Formula & Space group & System & Theory & Remark & Result \\
\hline
LiNbO3-type ZnTiO$_{3}$ & - & Zr-for-Ti substitution (Zr$_{Ti}$), on 1 of 8 sublattice sites & r²SCAN & - & length of lattice vector a 5.110 angstrom; length of lattice vector c 13.85 angstrom; ⟨d⟩ from the doped site to its 3 NNs 2.022 angstrom; relative variation of the volume per atom 1.826 % \\
WMo$_{2}$CrN$_{4}$ & #156 & - & PBEsol & - & D(E) averaged from about 0.4 eV below to about 0.4 eV above E$_{F}$ 0.491 states/eV per atom \\
PtPd$_{2}$Ag$_{6}$ & #12 & - & EAM (force field) & - & min. optical phonon freq. at Γ (imag. as negative) 62.55 cm⁻¹ \\
AgIn$_{3}$As$_{2}$S$_{2}$ & #115 & P-for-As substitution (P$_{As}$), on 1 of 8 sublattice sites & r²SCAN+rVV10 & - & substitution energy E$_{sub}$ 0.0 eV \\
Mg$_{2}$Ta$_{2}$Ir$_{3}$ & #166 & neutral Ta-on-Mg antisite (Ta$_{Mg}$), 28-atom simulation cell, with respect to the elemental phases & r²SCAN & - & formation energy 0.6 eV \\
CoPtNi$_{3}$ & #160 & - & HSE06 & - & theoretical band gap 0.0 eV \\
Zr$_{2}$TiAl$_{3}$(10$\bar{1}$0) & #194 & 9.3-Å-thick slab & HSE03 & - & D(E) averaged from about 0.2 eV below to about 0.2 eV above E$_{F}$ 0.804 states/eV per atom \\
TiNbSe & #129 & 2D sheet, 1-layer-thick film & LDA & - & E$_{form}$ -0.8 eV per atom \\
Ni3PtPd3Al & C2/c & - & SevenNet-l3i5 (machine-learned potential) & - & mixing enthalpy with respect to I4/mmm Pt$_{4}$Pd$_{3}$Al and I4/mmm Ni$_{4}$Pd$_{3}$Al 8.112 meV atom⁻¹ \\
SrPt$_{2}$SnAs & #11 & - & r²SCAN & - & atomic volume 21 Å^3/atom \\
HfSbTe$_{4}$ & #12 & - & HSE03 & - & D(E) averaged from about 0.2 eV below to about 0.2 eV above E$_{F}$ 0.373 states/eV per atom \\
InSeO3F & P21/m & (010) surface, 10.2 Å film & r²SCAN & - & theoretical band gap 3.3 eV \\
TaCoCuAl(110) & #99 & 9.9-Å-thick slab & TASK & - & D(E) averaged from about 0.2 eV below to about 0.2 eV above E$_{F}$ 0.528 states/eV per atom \\
Cu$_{3}$Si(111) & #221 & 4.2-Å-thick slab & LDA & doubtful: it includes the strain energy of another functional's geometry & specific surface energy 1.4 J m⁻² \\
MgMnSe$_{2}$O$_{8}$ & #119 & neutral Mg-on-Se antisite (Mg$_{Se}$) (site 2 of 2), 36-atom supercell & PBEsol & doubtful: two programs disagree under PBEsol & largest local magnetic moment (spin contribution) 4.371 Bohr magnetons \\
RhAsP & P21/c & (100) surface, 10.9 Å film & r²SCAN & - & avg. NN distance r$_{NN}$ 2.292 angstrom; slab thickness between the outermost nuclei 9.139 angstrom; shortest interatomic distance 2.236 angstrom \\